DFT results

* monoclinic SnSbTe₃ [P2₁/m]: r2SCAN+rVV10 repeat distance per layer in the bulk 10.39 angstrom, shortest distance between atoms in adjacent layers 3.86 angstrom
* orthorhombic NaCHN₄·H₂O [Pmma]: r2SCAN+rVV10 repeat distance per layer in the bulk 5.55 angstrom, shortest distance between atoms in adjacent layers 1.86 angstrom